[r²SCAN+rVV10] (101)-oriented α-cristobalite SiO2 with a single-silanol surface concentration of 4.9 × 10¹⁴ cm⁻², C atom (bonded to 2 N and C; one of 2 alike) of intact adsorbed bis(N,N'-diisopropylacetamidinato)magnesium, coverage 0.61 per nm² (remark: at best metastable, as a reacted form is lower): shortest C–N bond = 1.31 angstrom, length of the longest carbon–nitrogen bond = 1.36 angstrom, carbon–carbon bond length = 1.51 angstrom, vertical position with respect to the top non-H surface atom prior to adsorption = 2.6 angstrom
[RPBE//rev-vdW-DF2] splitting of surface-bound SiOC(CH3)(CHC(CH3)(O)) into surface-bound acac and one Si adatom on the (100) face of Ir, acac: acetylacetonate (remark: the barrier may be too low, as DFT didn't follow the whole path): E_a from the adsorbed reactant = 0.69 eV
[r²SCAN+rVV10] pristine (-111) facet of m-ZrO2, surface O atom (bonded to 2 Zr, and to Ga of the adsorbate; level with the adsorbate-free surface's top heavy atom) beside intact adsorbed GaEt3, coverage 0.75 per nm²: shortest O–Zr bond = 2.02 angstrom, length of the longest oxygen–zirconium bond = 2.08 angstrom, O(surface)-Ga(adsorbate) bond distance = 1.95 angstrom
[rev-vdW-DF2] Ru(0001) with 0.25 ML of O in hcp hollows, (2×2), band of the bend of CH bonded to two C and Ru (mixed with the C-C stretch of CH bonded to two C and Ru; the highest in wavenumber of 5 such; 3 modes per cell) at the reacting site after the step RuCp2 → C10H9Ru* + H* (RuCp2 dissociates at a C-H bond of a ring), 1.0 nm² cell (remark: not checked against measurements; the product may have lower forms): IR intensity per cell from the dynamic dipole normal to the surface = 1.1 km/mol
[r²SCAN ΔSCF] amorphous In-Ga mixed oxide with a molar In-to-Ga ratio of 1:5, O atom (neighbours Ga at 1.84 Å (which has 4 O), Ga at 1.96 Å (5 O), In at 2.12 Å (5 O)), defect-free, quenched sample 7 (remark: not checked against measurements; a learned potential made the glass): oxygen 1s core-level binding energy minus its mean value in the film without defects = -0.24 eV
[LAK on r²SCAN geometries] a-InGaZnO (In:Ga:Zn = 1:4:1), O atom (bonded to 1 In and 2 Ga; 2.42 Å from the defect) at interstitial H (charge -1; as H on metal; nearest metals Ga at 1.6 Å, Zn at 1.8 Å, Ga at 2.8 Å, Ga at 2.9 Å and Ga at 3.0 Å) (remark: such values missed their lab check; a learned potential made the glass; usually not the lowest form at this charge): ¹⁷O QCC (C_Q) = 4.07 MHz
[B3LYP-D4/C-PCM] F⁻-induced Ge–O bond scission in the GeO2 model cluster Ge(OH)3-OGe(OH)3 in water, 2 further explicit waters, etchant at 1 mol/L, associative path (remark: this method missed its lab check): ΔG at 25 °C from the lower to the upper of the two points defining the ωB97M-V barrier = 46.3 kJ/mol
[r²SCAN+rVV10] β-Si3N4(0001) surface with 6.0 NH2/nm² and 6.0 NH/nm², reaction N-H* + CoCp(CO)2 → N-Co(CO)2* + CpH (first ligand exchange), 1.50 nm² cell (remark: not checked against measurements): adsorption energy before reaction (negative if bound) = -0.57 eV, ΔE_rxn from the separated reactants to the separated products = 1.75 eV, reaction energy from separated reactants to separated products, best site found = 1.00 eV, energy of reaction from isolated reactants to adsorbed products, before any product desorbs = 1.22 eV, E_des (product) = 0.53 eV
[HSE06 hybrid DFT] monoclinic O3W (P21/c, #14), substitutional Mn on the W site (MnW) (remark: a charge may not be stable; this method missed its lab check): lowest stable defect charge state = -5 e
[r2SCAN meta-GGA] B interstitial near the SiO2/Si(001) interface (model 2), 0.6 Å into the Si from interface 1, bonded to 2 O + 1 Si at charge +1, bonded to 2 O + 1 Si at charge -1 (remark: one site in one model; shallow levels aren't counted; includes a wider rearrangement of the stack): stable charge state q for E_F = E_V (Si) = 1 e, stable defect charge at the n-type limit of the Si gap (E_F = E_CBM) = 0.00 e
[PBE0-D3(BJ)/SMD//B3LYP-D4] MoO2(OH)-OMoO2OH + HF2⁻ + NH4⁺ reaction (aqueous, Mo-O cleavage, MoO3 cluster model), 3 further explicit waters, etchant at 1 mol/L, its parts already together, a path on which the metal first binds the new group (remark: this method missed its lab check; the change with temperature is unreliable; a lower path may exist; the metal has fewer neighbors than in many solids, so may react far more easily than its film; the metal may hold too few waters; ωB97M-V's barriers on metals are below measured ones; forms with a further bridge, which can be much lower, were left out): common logarithm of the transition-state theory (TST) rate per bond per second with 1 molar pre-associated etchant at 80 °C = 8.5
[r2SCAN meta-GGA] sinoite (N2OSi2), N-on-O antisite (NO), charge 0, Cs symmetry, atom: the defect's N, with 2 Si as neighbours: Si–N–Si bond angle = 146 deg
[HSE06 (partly with r²SCAN force constants) + T-matrix and Boltzmann transport] cubic InP (F-43m, #216), substitutional Cr on the In site (CrIn), neutral, 3 unpaired electrons, 1e20 defects/cm³ (remark: the same calculation in r2SCAN missed its lab check; leaves out scattering by the defect's spin or reorientation; rough, as its electronic state depends on the k-points; rough, as an atom is too loosely held to be harmonic): κ_L reduction at 300 K = 86 %, defect contribution to the thermal resistivity at 300 K = 83 m K/kW
[r²SCAN+rVV10] slab model of the tetragonal ZrO2 (101) surface (P42/nmc, free-standing, 6 cation layers), indexed on a 3.6 × 3.6 × 5.2 Å cell, bare, doped with 1 Ba for Zr and 1 O vacancy per 45 Å² cell, dopants in the outermost cation layer (remark: this method missed its lab check; includes the doped film's leaving its phase with the dopants in the middle): barium segregation energy from the film interior, negative if favorable = -2.509 eV per Ba
[r²SCAN+rVV10//rev-vdW-DF2] Ti(CH3)Cl3 adsorbed on Al-terminated Al3Ti(110) (remark: the same calculation in rev-vdW-DF2 missed its lab check on binding energies): free energy of adsorption with harmonic vibrational contributions at 200 °C and 10 Pa = -0.86 eV, free energy of adsorption with harmonic vibrational contributions at 300 °C and 10 Pa = -0.57 eV, free energy of adsorption with harmonic vibrational contributions at 400 °C and 10 Pa = -0.27 eV
[HSE06 hybrid DFT] wurtzite GaN (P63mc, #186), pair made of Li in an interstitial position and substitutional Fe on the Ga site (Li_i–Fe_Ga), charge +1, spin 5/2, about Cs symmetry, nucleus: Li with 3 N at 1.93 to 1.94 Å and 6 Ga at 2.31 to 2.40 Å, part of the defect, 3.92 Å from the atom with the most spin: contact hyperfine coupling to the lithium-7 nucleus = 1.51 MHz, anisotropic ⁷Li hyperfine constant b (A∥ = a + 2b) = 0.63 MHz, C_Q(⁷Li) = -0.19 MHz, integrated spin magnetization in the atom's Voronoi volume = 0.012 electrons, local s-channel spin population (PAW-sphere projection) = 0.001 electrons, net p-electron spin within the atom's projector augmented-wave sphere = 0.002 electrons
[r2SCAN meta-GGA] amorphous In-Ga oxide (In:Ga = 2:1), O atom (bonded to 3 In at 2.04 to 2.05 Å), defect-free, quenched sample 7 (remark: such values missed their lab check; a learned potential made the glass): ¹⁷O QCC (C_Q) = 5.41 MHz, quadrupole asymmetry parameter η = 0.24
[r2SCAN meta-GGA] Zn impurity at the Sigma 3 (112) symmetric tilt boundary about [1-10] in bcc W, one solute atom per 0.74 nm² (remark: only its sign was checked against measurements): Rice-Wang strengthening energy per solute atom (positive = strengthening, negative = embrittling), solute left at its as-cleaved site = -1.33 eV, solute-induced change in work of separation, without solute migration to a more stable surface site = -0.29 J m⁻²
[r2SCAN meta-GGA] amorphous In-Ga oxide (In:Ga = 1:2), Ga atom (bonded to 5 O; 3.53 Å from the defect) at an O vacancy holding one H (charge -1; as H on metal; the missing O was bonded to 2 In and 1 Ga; nearest metals In at 1.9 Å, In at 1.9 Å, Ga at 1.9 Å, In at 3.3 Å and Ga at 3.5 Å) (remark: such values missed their lab check; a learned potential made the glass; metals trap two of the electrons, and in HSE06 such forms are almost never as stable as charge +1; the sign means little, as η is near 1): ⁷¹Ga NMR quadrupolar coupling parameter C_Q = -12.8 MHz, quadrupole asymmetry parameter η = 0.92
[r²SCAN-D4/SMD//B3LYP-D4] Si(OH)3–CH3 + HF (aqueous Si–C cleavage, low-k organosilicate cluster model), no further explicit waters, etchant at 1 mol/L, associative path (remark: this method missed its lab check): Gibbs free energy of the reactant complex relative to the separated reactants at 25 °C = -0.3 kJ/mol, ΔG_TS1 referenced to the separate reactants (Si–F bond making and H transfer, T = 25 °C) = 93.5 kJ/mol, free energy ΔG of the reaction intermediate referenced to infinitely separated reactants (adduct, 25 °C) = 52.1 kJ/mol, G_rel(TS2) at 25 °C (Si–C bond rupture and H transfer, separated reactants = 0) = 140.2 kJ/mol, ΔG of the product complex vs. separated reactants (25 °C) = -118.9 kJ/mol
[r2SCAN meta-GGA] amorphous Ga2O3, Ga atom (bonded to 5 O; to 6 O without the defect; 2.92 Å from the defect) at interstitial H (charge -1; as a hydroxyl; nearest metals Ga at 2.3 Å, Ga at 2.3 Å, Ga at 2.4 Å, Ga at 2.5 Å and Ga at 2.9 Å) (remark: not checked against measurements; a learned potential made the glass; metals trap two of the electrons; includes a lasting rearrangement of the glass; without the cell's charged background, about 0.2 eV higher per unit of positive charge; with the core hole its sign may differ): initial-state Ga 1s core-level binding energy shift relative to the Ga average in the defect-free film = 0.45 eV, defect-induced initial-state shift in the Ga 1s binding energy of the same atom = -0.04 eV
[r2SCAN meta-GGA] amorphous In-Zn oxide (In:Zn = 1:2), In atom (bonded to 5 O and 1 H; to 6 O without the defect; 2.37 Å from the defect) at an O vacancy with one H 2.5 Å away (charge -1; as H on metal; the missing O was bonded to 1 In and 3 Zn; the metals nearest to the vacant site are In at 1.6 Å, Zn at 1.8 Å, Zn at 1.8 Å, Zn at 2.1 Å and In at 3.4 Å) (remark: not checked against measurements; a learned potential made the glass; it may ionize in a larger cell; metals trap two of the electrons, and in HSE06 such forms are almost never as stable as charge +1; without the cell's charged background, about 0.2 eV higher per unit of positive charge; with the core hole its sign may differ): initial-state In 1s core-level binding energy shift relative to the In average in the defect-free film = 0.24 eV, defect-induced initial-state shift in the In 1s binding energy of the same atom = -0.21 eV
[r2SCAN meta-GGA] interstitial chlorine in amorphous indium gallium zinc oxide (In:Ga:Zn = 1:2:1), at a site where it rests at charge -1 as a chloride ion, with Cl bonded to Zn at 2.27 Å, Zn at 2.57 Å, Fermi level at the conduction band minimum, against ½Cl2 (remark: a learned potential made the glass; not checked against measurements; one site in one model): defect formation energy E^f[X^q] for q = -1 = -0.72 eV
[PBEsol on rescaled r²SCAN geometries] cubic AlNi (Pm-3m, #221), He_i migration (remark: not checked against measurements): migration barrier for 3D diffusion without ZPE correction = 0.05 eV, energy barrier to diffusion in 3D with zero-point vibrational energy from r2SCAN = 0.03 eV